crystal	system	theory	remark	overall reaction energy, normalised to the number of atoms removed [eV]
In2O3(111) (bixbyite, Ia-3, fluorinated surface, 3.4 F/nm²)	reaction In* + 3 F* + 2 Htfac(g) → In vacancy + InF(tfac)2(g) + 2 HF(g) (tfac = trifluoroacetylacetonate) at a top In atom (originally bonded to 3 O and 3 F), periodic surface cell, 1.78 nm² in area	RPBE//r2SCAN+rVV10	r2SCAN+rVV10 missed its lab check on which materials etch	3.24
6-coordinate surface site on α-AlF3(01-12)	reaction Al* + 3 F* + SiI4(g) → Al vacancy + AlF2I(g) + SiFI3(g) at a top Al atom (originally bonded to 6 F), periodic surface cell, 1.92 nm² in area	HSE06-D3(BJ)//r2SCAN+rVV10	r2SCAN+rVV10 missed its lab check on which materials etch	5.14
CaF2(111)	reaction Ca* + 2 F* + HNMe2(g) → Ca vacancy + CaF(NMe2)(g) + HF(g) at a top Ca atom (originally bonded to 7 F), 1.52 nm² cell	r2SCAN+rVV10	this method missed its lab check on which materials etch	8.21
(100) HfF4 with one additional HfF4 unit	reaction Hf* + 4 F* + 2 CH3OH(g) → HfF2(OCH3)2(g) + 2 HF(g) at the added Hf atom (originally bonded to 6 F), periodic surface cell, 1.52 nm² in area	RPBE//r2SCAN+rVV10	r2SCAN+rVV10 missed its lab check on which materials etch	0.79